Simulation summary

CrSi (P213, No. 198) / vdW-DF3-opt2 / density of states within about 0.2 eV of the Fermi energy: 1.061 states/eV per atom
ScIrGa2 (Cmcm), at 1.5 GPa / DFT-HSE06 / density of states within about 0.2 eV of the Fermi energy: 0.457 states/eV per atom
Al3CoCuNi (P3m1, No. 156), +1.6% biaxial strain in the (11-20) plane, other dimensions held / DFT-HSE06 / density of states within about 0.2 eV of the Fermi energy: 0.273 states/eV per atom
NiPt2Ti (P4/mmm, No. 123) / WC / density of states within about 0.2 eV of the Fermi energy: 0.317 states/eV per atom / average Fermi velocity: 2.701 10⁵ m/s
Al3Pt (P-3m1, No. 164) / DFT-HSE06 / density of states within about 0.2 eV of the Fermi energy: 0.311 states/eV per atom / average Fermi velocity: 7.223 10⁵ m/s
TiRu4Al3 (P4/mmm) / DFT-r2SCAN / density of states within about 0.2 eV of the Fermi energy: 0.674 states/eV per atom
Sb2Zr (I4/mcm, No. 140) / HSEsol / density of states within about 0.2 eV of the Fermi energy: 0.145 states/eV per atom
Au2MgPd3 (P-3m1, No. 164) / PBEsol+SOC / density of states within about 0.2 eV of the Fermi energy: 0.243 states/eV per atom
NbRh (P4/mmm) / HISS / density of states within about 0.2 eV of the Fermi energy: 0.665 states/eV per atom / average Fermi velocity: 7.361 10⁵ m/s
AuPd4Sn (C2/m, No. 12), -0.75% uniaxial strain along [001] / SOGGA / density of states within about 0.2 eV of the Fermi energy: 0.430 states/eV per atom / total energy per atom referenced to zero strain: 0.417 meV/atom / uniaxial stress (tension positive): -1.139 GPa
Hf2InN (R3m) / DFT-r2SCAN / density of states within about 0.2 eV of the Fermi energy: 0.356 states/eV per atom / average Fermi velocity: 5.053 10⁵ m/s / free-carrier plasma energy averaged over all directions: 4.060 eV / in-plane Drude plasma frequency: 4.431 eV / Drude plasma energy ħω_p along the c axis: 3.193 eV / bulk resistivity × MFP, directional mean: 17.14 10⁻¹⁶ Ω m²
Cu3Au-type Ir3Ti / TM / density of states within about 0.2 eV of the Fermi energy: 0.669 states/eV per atom / average Fermi velocity: 4.731 10⁵ m/s